Computed values

With r2SCAN+DMFT at 600 K with a fixed double counting, paramagnetic, we obtain for FeNi4GeTe2 (R3m) (double counting: fixed, kelvin: 600) a DMFT bandgap Eg in the PM phase of 0.0 eV, a maximum single-axis long-lived local moment of the paramagnetic phase from DMFT of 2.40 μB and a maximum instantaneous local moment along a single axis (DMFT) of 2.68 μB. Calculations on the iron silicide Fe8Si (#148) (j: 0.95, double counting: fixed, bands: pbesol, kelvin: 600) with PBEsol+DMFT at 600 K with J = 0.95 eV and a fixed double counting, paramagnetic yield a DMFT bandgap Eg in the PM phase of 0.0 eV, a maximum single-axis long-lived local moment of the paramagnetic phase from DMFT of 1.97 μB and a maximum instantaneous local moment along a single axis (DMFT) of 2.45 μB. With PBEsol+DMFT at 600 K with a fixed double counting, paramagnetic, we obtain for the titanium tantalum niobium sulfide TiTa2Nb2S8 (#187) (double counting: fixed, bands: pbesol, kelvin: 600) a DMFT bandgap Eg in the PM phase of 0.0 eV, an effective mass enhancement from dynamical mean-field theory of 1.75, a γ per formula unit (DMFT) of 20.3 mJ/(mol K²), a maximum single-axis long-lived local moment of the paramagnetic phase from DMFT of 0.64 μB and a maximum instantaneous local moment along a single axis (DMFT) of 1.66 μB. With PBEsol+DMFT at 600 K with a fixed double counting, paramagnetic, we obtain for the titanium manganese aluminum germanide Ti4Mn6AlGe (#164) (double counting: fixed, bands: pbesol, kelvin: 600) a DMFT bandgap Eg in the PM phase of 0.0 eV, an effective mass enhancement from dynamical mean-field theory of 2.00, a γ per formula unit (DMFT) of 55.7 mJ/(mol K²), a maximum single-axis long-lived local moment of the paramagnetic phase from DMFT of 0.98 μB and a maximum instantaneous local moment along a single axis (DMFT) of 2.30 μB. With PBEsol+DMFT at 600 K with a fixed double counting, paramagnetic, we obtain for the Nb-Cr-Sn compound NbCrSn4 (#22) (double counting: fixed, bands: pbesol, kelvin: 600) a DMFT bandgap Eg in the PM phase of 0.0 eV, an effective mass enhancement from dynamical mean-field theory of 1.95, a γ per formula unit (DMFT) of 20.8 mJ/(mol K²), a maximum single-axis long-lived local moment of the paramagnetic phase from DMFT of 1.41 μB and a maximum instantaneous local moment along a single axis (DMFT) of 2.46 μB. With r2SCAN+DMFT at 600 K with a fixed double counting, paramagnetic, we obtain for MnPd4Te (I4/mmm) (double counting: fixed, bands: r2scan, kelvin: 600) a DMFT bandgap Eg in the PM phase of 0.0 eV, a maximum single-axis long-lived local moment of the paramagnetic phase from DMFT of 4.10 μB and a maximum instantaneous local moment along a single axis (DMFT) of 4.18 μB. With PBEsol+DMFT at 600 K with a fixed double counting, paramagnetic, we obtain for the titanium manganese germanide Ti2Mn3Ge (#194) (double counting: fixed, bands: pbesol, kelvin: 600) a DMFT bandgap Eg in the PM phase of 0.0 eV, an effective mass enhancement from dynamical mean-field theory of 2.17, a γ per formula unit (DMFT) of 34.7 mJ/(mol K²), a maximum single-axis long-lived local moment of the paramagnetic phase from DMFT of 1.08 μB and a maximum instantaneous local moment along a single axis (DMFT) of 2.31 μB. Calculations on the Y-Mg-Co-Ni compound Y2MgCo5Ni4 (#160) (u: 5.9, double counting: fixed, bands: pbesol, kelvin: 600) with PBEsol+DMFT at 600 K with U = 5.9 eV and a fixed double counting, paramagnetic yield a DMFT bandgap Eg in the PM phase of 0.0 eV, an effective mass enhancement from dynamical mean-field theory of 1.91, a γ per formula unit (DMFT) of 96.7 mJ/(mol K²), a maximum single-axis long-lived local moment of the paramagnetic phase from DMFT of 0.79 μB and a maximum instantaneous local moment along a single axis (DMFT) of 1.57 μB. Calculations on the Ni-Cu compound Ni2Cu (#71) (double counting: fixed, bands: pbesol, kelvin: 600) with PBEsol+DMFT at 600 K with a fixed double counting, paramagnetic yield a DMFT bandgap Eg in the PM phase of 0.0 eV, an effective mass enhancement from dynamical mean-field theory of 1.99, a γ per formula unit (DMFT) of 35.7 mJ/(mol K²), a maximum single-axis long-lived local moment of the paramagnetic phase from DMFT of 0.28 μB and a maximum instantaneous local moment along a single axis (DMFT) of 1.01 μB. Calculations on Ti7FeC6N2 (#225) (double counting: fixed, bands: r2scan, kelvin: 600) with r2SCAN+DMFT at 600 K with a fixed double counting, paramagnetic yield a DMFT bandgap Eg in the PM phase of 0.0 eV, an effective mass enhancement from dynamical mean-field theory of 1.18, a γ per formula unit (DMFT) of 6.3 mJ/(mol K²), a maximum single-axis long-lived local moment of the paramagnetic phase from DMFT of 0.23 μB and a maximum instantaneous local moment along a single axis (DMFT) of 1.65 μB. Calculations on the hafnium titanium manganese silicide HfTiMn3Si (#186) (double counting: fixed, bands: pbesol, kelvin: 600) with PBEsol+DMFT at 600 K with a fixed double counting, paramagnetic yield a DMFT bandgap Eg in the PM phase of 0.0 eV, an effective mass enhancement from dynamical mean-field theory of 2.05, a γ per formula unit (DMFT) of 33.4 mJ/(mol K²), a maximum single-axis long-lived local moment of the paramagnetic phase from DMFT of 0.99 μB and a maximum instantaneous local moment along a single axis (DMFT) of 2.26 μB. Calculations on Mo2Fe2SiAs (Pmc21) (double counting: fixed, bands: r2scan, kelvin: 600) with r2SCAN+DMFT at 600 K with a fixed double counting, paramagnetic yield a DMFT bandgap Eg in the PM phase of 0.0 eV and a maximum single-axis long-lived local moment of the paramagnetic phase from DMFT of 0.80 μB. With r2SCAN+DMFT at 600 K with a fixed double counting, paramagnetic, we obtain for the vanadium palladium selenide VPd5Se (#123) (double counting: fixed, bands: r2scan, kelvin: 600) a DMFT bandgap Eg in the PM phase of 0.0 eV, a maximum single-axis long-lived local moment of the paramagnetic phase from DMFT of 1.91 μB and a maximum instantaneous local moment along a single axis (DMFT) of 2.47 μB. Calculations on the Nd-Cr-Fe-Al compound NdCr2Fe2Al8 (#69) (double counting: fixed, bands: pbesol, kelvin: 600) with PBEsol+DMFT at 600 K with a fixed double counting, paramagnetic (remark: 4f levels left out; 4f moments left out) yield a DMFT bandgap Eg in the PM phase of 0.0 eV, an effective mass enhancement from dynamical mean-field theory of 2.98, a γ per formula unit (DMFT) of 130.6 mJ/(mol K²), a local magnetic moment at long times in dynamical mean-field theory of 1.88 μB and an instantaneous local moment (DFT+DMFT) of 2.69 μB. Calculations on the Mg-Fe-Al compound MgFeAl2 (#63) (double counting: fixed, bands: pbesol, kelvin: 600) with PBEsol+DMFT at 600 K with a fixed double counting, paramagnetic yield a DMFT bandgap Eg in the PM phase of 0.0 eV, an effective mass enhancement from dynamical mean-field theory of 2.11, a γ per formula unit (DMFT) of 14.4 mJ/(mol K²), a maximum single-axis long-lived local moment of the paramagnetic phase from DMFT of 0.77 μB and a maximum instantaneous local moment along a single axis (DMFT) of 1.79 μB. Calculations on Fe8Be8AlSi7 (I4mm) (double counting: fixed, bands: r2scan, kelvin: 600) with r2SCAN+DMFT at 600 K with a fixed double counting, paramagnetic yield a DMFT bandgap Eg in the PM phase of 0.0 eV, an effective mass enhancement from dynamical mean-field theory of 1.07, a γ per formula unit (DMFT) of 18.8 mJ/(mol K²), a maximum single-axis long-lived local moment of the paramagnetic phase from DMFT of 0.06 μB and a maximum instantaneous local moment along a single axis (DMFT) of 1.50 μB.